First-principles data

We ran r²SCAN+rVV10 on monoclinic Br6GdPu in C2 and found that its monolayer electron affinity χ is 5.02 eV, its monolayer total magnetic moment is 2 μB per formula unit, its layer thickness between outermost atomic planes is 3.23 Å, its centre-to-centre layer separation in the crystal is 6.30 Å and its closest interlayer contact distance is 3.91 Å.
When LiPd(IO3)4 in P-1 is calculated with r²SCAN+rVV10, the monolayer electron affinity χ is 5.10 eV, the layer thickness between outermost atomic planes is 6.93 Å, the centre-to-centre layer separation in the crystal is 8.30 Å and the closest interlayer contact distance is 2.83 Å.
We ran r²SCAN+rVV10 on monoclinic ILaN in C2/m and found that its monolayer electron affinity χ is 4.43 eV, its layer thickness between outermost atomic planes is 7.11 Å, its strain ε of the layer when freed from the bulk is 0.0 %, its centre-to-centre layer separation in the crystal is 10.52 Å and its closest interlayer contact distance is 4.19 Å.
We ran r²SCAN+U+rVV10 on triclinic F12NiSb2 in P-1 and found that its monolayer electron affinity χ is 5.64 eV, its layer thickness between outermost atomic planes is 7.29 Å, its centre-to-centre layer separation in the crystal is 8.10 Å and its closest interlayer contact distance is 2.81 Å.
When TaSe2 in P-1 is calculated with r²SCAN+rVV10, the monolayer electron affinity χ is 4.97 eV, the monolayer total magnetic moment is 0.08 μB per formula unit, the layer thickness between outermost atomic planes is 3.56 Å, the strain ε of the layer when freed from the bulk is 0.0 %, the centre-to-centre layer separation in the crystal is 6.37 Å and the closest interlayer contact distance is 3.52 Å.
When rhombohedral Bi2Te3 in R3m is calculated with r²SCAN+rVV10, the monolayer electron affinity χ is 4.39 eV, the layer thickness between outermost atomic planes is 7.62 Å, the strain ε of the layer when freed from the bulk is -0.2 %, the centre-to-centre layer separation in the crystal is 10.71 Å and the closest interlayer contact distance is 3.99 Å.
We ran r²SCAN+rVV10 on orthorhombic AlAuSe2 in Ibam and found that its monolayer electron affinity χ is 2.88 eV, its layer thickness between outermost atomic planes is 2.83 Å, its centre-to-centre layer separation in the crystal is 4.70 Å and its closest interlayer contact distance is 3.57 Å.
When trigonal I2Mn in P-3m1 is calculated with r²SCAN+U+rVV10, the monolayer electron affinity χ is 3.32 eV, the monolayer total magnetic moment is 5 μB per formula unit, the layer thickness between outermost atomic planes is 3.34 Å, the strain ε of the layer when freed from the bulk is 0.0 %, the centre-to-centre layer separation in the crystal is 6.84 Å and the closest interlayer contact distance is 4.25 Å.
When triclinic CoF12Ta2 in P-1 is calculated with r²SCAN+U+rVV10, the monolayer electron affinity χ is 4.58 eV, the monolayer total magnetic moment is 3 μB per formula unit, the layer thickness between outermost atomic planes is 7.50 Å, the centre-to-centre layer separation in the crystal is 8.31 Å and the closest interlayer contact distance is 2.78 Å.
When orthorhombic As3ClO6Pb2 in Pnma is calculated with r²SCAN+rVV10, the monolayer electron affinity χ is 2.37 eV, the layer thickness between outermost atomic planes is 7.98 Å, the centre-to-centre layer separation in the crystal is 9.68 Å and the closest interlayer contact distance is 3.27 Å.
When monoclinic Br6PaSn in C2/m is calculated with r²SCAN+rVV10, the monolayer electron affinity χ is 4.23 eV, the layer thickness between outermost atomic planes is 3.88 Å, the centre-to-centre layer separation in the crystal is 5.81 Å and the closest interlayer contact distance is 3.87 Å.
When trigonal EuO8Re2 in P-3m1 is calculated with r²SCAN+rVV10, the monolayer electron affinity χ is 4.58 eV, the monolayer total magnetic moment is 7 μB per formula unit, the layer thickness between outermost atomic planes is 7.14 Å, the strain ε of the layer when freed from the bulk is -1.5 %, the centre-to-centre layer separation in the crystal is 4.83 Å and the closest interlayer contact distance is 3.08 Å.
When PbI2 in P3m1 is calculated with r²SCAN+rVV10, the monolayer electron affinity χ is 3.67 eV, the layer thickness between outermost atomic planes is 3.77 Å, the strain ε of the layer when freed from the bulk is 0.0 %, the centre-to-centre layer separation in the crystal is 7.06 Å and the closest interlayer contact distance is 4.21 Å.
We ran r²SCAN+rVV10 on orthorhombic CoS4Ta in Pmn2_1 and found that its monolayer electron affinity χ is 5.63 eV, its layer thickness between outermost atomic planes is 3.10 Å, its strain ε of the layer when freed from the bulk is 0.0 %, its centre-to-centre layer separation in the crystal is 5.83 Å and its closest interlayer contact distance is 3.49 Å.
We ran r²SCAN+U+rVV10 on trigonal Mn2O6Rh in P-31m and found that its monolayer electron affinity χ is 7.48 eV, its monolayer total magnetic moment is 5 μB per formula unit, its layer thickness between outermost atomic planes is 1.92 Å, its strain ε of the layer when freed from the bulk is 0.0 %, its centre-to-centre layer separation in the crystal is 4.37 Å and its closest interlayer contact distance is 2.91 Å.